r²SCAN+U gives FeNbO4 (P21/c) a lowest optic-mode frequency ω_opt,min of -67 cm-1.
r²SCAN+U gives Ba3NiO4 (R-3) a lowest optic-mode frequency ω_opt,min of 61 cm-1.
r²SCAN+U gives MnVO4 (C2/m, No. 12) a lowest optic-mode frequency ω_opt,min of 100 cm-1.
r²SCAN+rVV10 predicts that V2WO8 (Pmmn, No. 59) has a lowest optic-mode frequency ω_opt,min of 11 cm-1 and a highest zone-centre vibrational frequency including the LO shift of 1077 cm-1.
r²SCAN+rVV10 gives Pb3Bi2Te6 (Fddd, No. 70) a lowest optic-mode frequency ω_opt,min of -41 cm-1 and a highest zone-centre vibrational frequency including the LO shift of 125 cm-1.
r²SCAN+D4 gives TiO(SeO3) (C2/m, No. 12) a lowest optic-mode frequency ω_opt,min of 36 cm-1, a highest zone-centre vibrational frequency including the LO shift of 933 cm-1, a combined spectral width of the hyperbolic regions of 571 cm-1 and an ω_min of the polar optical modes of 106 cm-1.
r²SCAN+U gives KNa2CaFe2(PO4)3 (C2/c) a lowest optic-mode frequency ω_opt,min of 58 cm-1.
r²SCAN+U predicts that Na3CaFe2(PO4)3 (C2/m, No. 12) has a lowest optic-mode frequency ω_opt,min of 50 cm-1.
DFT (r2SCAN) gives LiGd3W3SiO16 (P-4, No. 81) a lowest optic-mode frequency ω_opt,min of -106 cm-1.
DFT (r2SCAN) predicts that Ba4Ga10Sn13 (I-43m, No. 217) has a lowest optic-mode frequency ω_opt,min of 33 cm-1, a maximum zone-center phonon frequency without the nonanalytic correction of 211 cm-1 and a vibrational frequency of barium moving in phase with its own copies of 52 cm-1.
r²SCAN+rVV10 gives Mn3Sb2S6 (Cmc21, No. 36) a lowest optic-mode frequency ω_opt,min of 9 cm-1.
r²SCAN+rVV10 predicts that LiBiTe2 (I41/amd, No. 141) has a lowest optic-mode frequency ω_opt,min of -51 cm-1 and a highest zone-centre vibrational frequency including the LO shift of 215 cm-1.